Within r²SCAN+rVV10, Tl4La3CeS8 (R-3m) is found to have a magnetic moment at the Ce site of 0.99 μ_B.
PuUSr2O6 (P21/c, #14) was studied in r²SCAN+U, where its magnetic moment at the U site equals 0.95 μ_B and its magnetic moment at the Pu site equals 4.35 μ_B.
CuCo8 (I4/mmm, #139) was studied in r2SCAN meta-GGA, where its magnetic moment at the Cu site equals 0.07 μ_B.
Within r²SCAN+U+rVV10, CrMn2Rb6Cl12 (I4/mmm, #139) is found to have a magnetic moment at the Mn site of 4.48 μ_B and a magnetic moment at the Cr site of 3.52 μ_B.
NpAcYO6 (P-31c, #163) was studied in r2SCAN meta-GGA, where its magnetic moment at the Np site equals 1.02 μ_B and its magnetic moment at the O site equals -0.04 μ_B.
Within r2SCAN meta-GGA, Hf2ZrCo3 (P4/mmm) is found to have a magnetic moment at the Hf site of -0.19 μ_B and a magnetic moment at the Zr site of -0.20 μ_B.
Within r2SCAN meta-GGA, CaMnGe3 (P63/mmc) is found to have a magnetic moment at the Mn site of 2.92 μ_B and a magnetic moment at the Ge site of -0.07 μ_B.
Within r2SCAN meta-GGA, Rh4Mn3Sb (I4/mmm, #139) is found to have a magnetic moment at the Rh site of 0.54 μ_B.
Within r2SCAN meta-GGA, NiIrZnIn (F-43m) is found to have a magnetic moment at the Ni site of 0.26 μ_B and a magnetic moment at the Ir site of 0.07 μ_B.
Li3Nb4VO12 (P1) was studied in r²SCAN+U, where its magnetic moment at the V site equals 2.01 μ_B.
Within r2SCAN meta-GGA, PdAg3F6 (P21/c, #14) is found to have a magnetic moment at the Pd site of 0.63 μ_B.
VPO4·2H2O (P21/c, #14) was studied in r²SCAN+U, where its magnetic moment at the V site equals 1.55 μ_B.